Simulation summary

W2MoS6 (tungsten molybdenum sulfide), atomically thin sheet, both in-plane lattice constants changed by -0.5%
functional: PET-OMat-S+D3(BJ) (machine-learned potential)
strain energy per atom: 0.748 meV per atom
avg. in-plane σ2D (tension > 0): -0.844 N/m

Li3PS4 (I-42m), +1.5% biaxial strain parallel to (110), zero out-of-plane strain
functional: GLLB-SC
electron effective mass: 1.36 mₑ

CoNiSi4 (cobalt nickel silicide) (C2/m), (001) in-plane biaxial strain of -1.6%
functional: PBEsol
near-Fermi-level density of states (DOS, window half-width ≈ 0.4 eV): 0.175 states/eV per atom
strain energy per atom: 5.768 meV per atom
mean biaxial stress (tension positive): -4.690 GPa

FeCoPd intermetallic (I4mm)
functional: MACE-MPA-0 (machine-learned potential)
remark: doubtful: it relaxed to a cell whose proportions differ from the given one's by over 8%; without LO-TO splitting
highest optical phonon frequency at Γ: 213 cm^-1

ordered NbW0.5Mo0.5 (Pmm2), under an applied pressure of 16 GPa
functional: r²SCAN
near-Fermi-level density of states (DOS, window half-width ≈ 0.2 eV): 0.541 states/eV per atom

Mg2STe (P3m1), +2.4% biaxial strain in the (11-20) plane, other dimensions held
functional: PET-OMAD-S (machine-learned potential)
remark: without LO-TO splitting
highest optical phonon frequency at Γ: 314 cm^-1

ordered TiSnS3.5Se0.5, atomically thin sheet, +3.2% uniaxial strain along the shortest lattice vector
functional: PBE
near-Fermi-level density of states (DOS, window half-width ≈ 0.2 eV): 0.149 states/eV per atom

Ti3WSi4 (Pmmm)
functional: MACE-MPA-0 (machine-learned potential)
bulk modulus K: 172 GPa

B11 ZrAg (P4/nmm)
functional: r²SCAN
near-Fermi-level density of states (DOS, window half-width ≈ 0.2 eV): 0.540 states/eV per atom
⟨vF⟩: 5.066 10⁵ m/s

PbBr2 (lead bromide), atomically thin sheet
functional: PBE
electron affinity χ: 4.6 eV

La2ScTiO6 (lanthanum scandium titanium oxide) (P4/mmm), under an applied pressure of 4 GPa
functional: RPBE
near-Fermi-level density of states (DOS, window half-width ≈ 0.2 eV): 0.387 states/eV per atom
spin polarization P close to the Fermi level: 34.97 %

Al3PAsSb (Cm), +1.5% biaxial strain in the (001) plane
functional: SevenNet-l3i5 (machine-learned potential)
cell volume per atom: 25 A^3/atom

GeSb2Te4 (R-3m)
functional: LDA
cell volume per atom: 29 A^3/atom

PtGe2 (platinum germanide) (I4/mmm)
functional: r²SCAN
remark: doubtful: it includes the strain energy of another functional's geometry
total energy with respect to the Pnnm structure: 459.4 meV per atom

CoP4 (Immm)
functional: LDA
remark: doubtful: it includes the strain energy of another functional's geometry
enthalpy of formation: 0.0 eV atom⁻¹

WMo2 (P-3m1), -0.5% biaxial strain in the (0001) plane
functional: EAM (force field)
remark: without LO-TO splitting
highest optical phonon frequency at Γ: 258 cm^-1